(010) Mg<sub>2</sub>CdO<sub>3</sub> surface (Cc), film thickness 5.0 Å by PBEsol → CBM depth below vacuum 3.6 eV
Sc3RhGa3Si2 (P31m), La substituting for Sc, 1 in 9 by r2SCAN → DOS within ~0.4 eV of E<sub>F</sub> 0.313 states/eV per atom
(101) Fe<sub>3</sub>B<sub>2</sub> surface (P4/mbm), film thickness 6.3 Å by r2SCAN (remark: doubtful) → E<sub>vac</sub> − E<sub>F</sub> 4.3 eV
KTeOF<sub>3</sub> (P2<sub>1</sub>), neutral missing F atom (site 1 of 3), supercell size: 24 atoms by r²SCAN+D4 → net spin magnetisation per cell 1 Bohr magnetons, largest on-site spin moment 0.127 Bohr magnetons
Sc<sub>6</sub>PtBi<sub>2</sub> (P31m), neutral Sc self-interstitial, supercell size: 27 atoms by LDA → DOS within ~0.4 eV of E<sub>F</sub> 1.042 states/eV per atom
Nb3Mo13 (Amm2), Re substituting for Mo (site 6 of 7), 1 in 26 by optB86b-vdW (remark: doubtful: it includes the strain energy of another functional's geometry) → substitutional energy -0.1 eV
(100) Sc<sub>3</sub>Se<sub>2</sub>S surface (Immm), film thickness 9.4 Å by r²SCAN+SOC → theoretical band gap 0.0 eV
cinnabar-type HgO, Se-for-Hg substitution, substituted fraction x = 1/12 by r²SCAN+rVV10 → unit-cell parameter a 3.624 angstrom, c-axis lattice parameter 8.971 angstrom, average bond length at the dopant site (2 nearest neighbors) 1.779 angstrom, volume change per atom 4.564 %
(100) ordered Cd<sub>0.2</sub>Hg<sub>0.8</sub>Se<sub>0.8</sub>Te<sub>0.2</sub> surface (I-4m2), film thickness 6.6 Å by SCAN+rVV10 → ionisation energy 5.2 eV
ordered Ga<sub>0.875</sub>Al<sub>0.125</sub>P (Pm), neutral missing P atom (site 3 of 6), supercell size: 32 atoms by HLE16 → theoretical largest eigenvalue gap in the neighborhood of the Fermi level 1.265 eV, theoretical energy gap between occupied and unoccupied states 0.000 eV
(100) LaPd<sub>5</sub>Al<sub>2</sub> surface (I4/mmm), film thickness 10.4 Å by r2SCAN → E<sub>vac</sub> − E<sub>F</sub> 4.1 eV
ordered Zr<sub>0.75</sub>Ti<sub>0.25</sub>Se<sub>2</sub> (P-3m1) by r²SCAN+D3(BJ) → formation energy from the elements -1.5 eV per atom
HfVSe<sub>4</sub> (P2<sub>1</sub>/m), free-standing 2D crystal, 1 monolayer by rVV10 → net magnetic moment μ 0.2 μB/atom
BaCaMg (I4mm), Ag substituting for Mg, 1 in 9 by PBEsol → DOS within ~0.4 eV of E<sub>F</sub> 1.074 states/eV per atom
La<sub>2</sub>CrGa<sub>6</sub> (Fm-3m) by PBEsol (remark: not the ground state) → net magnetic moment μ 0.2 μB/atom
Ba<sub>2</sub>LaAg<sub>5</sub>S<sub>6</sub> (C2/m), Br-for-S substitution (next to 5 Ag), substituted fraction x = 1/12 by r2SCAN → unit-cell parameter a 14.15 angstrom, unit-cell edge length b 4.284 angstrom, c-axis lattice parameter 11.35 angstrom, average bond length at the dopant site (5 nearest neighbors) 3.038 angstrom, volume change per atom 2.233 %